First-principles data

Calculations on GaNiO3 (space group P63/mmc, hexagonal) (biaxially strained by -0.5% in the (11-20) plane) with r2SCAN yield a net magnetic moment μ of 0.20 μB/atom.

With r2SCAN, we obtain for Rh2FeHf3 (space group P4/mmm, tetragonal) (remark: doubtful) a net magnetic moment μ of 0.22 μB/atom.

With r2SCAN, we obtain for Ni2RhMgC (space group P4/mmm, tetragonal) (with the lattice vectors of MgCoNi2C) a net magnetic moment μ of 0.00 μB/atom.

Calculations on NiCu2O2 (space group P-3m1, trigonal) with BLYP yield a net magnetic moment μ of 0.18 μB/atom.

With PBEsol, we obtain for NiMg2O3 (space group Immm, orthorhombic) (-1.5% axial strain in the [100] direction) a net magnetic moment μ of 0.00 μB/atom.

With r2SCAN, we obtain for VSe2 (space group R3m) (at 1 GPa) a net magnetic moment μ of 0.33 μB/atom.

Calculations on AlCrF6 (space group R-3, rhombohedral) with LDA yield a net magnetic moment μ of 0.38 μB/atom.

Calculations on CrBaF6 (space group R-3m, rhombohedral) (biaxially strained by +0.5% in the (0001) plane) with MVS yield a net magnetic moment μ of 0.25 μB/atom.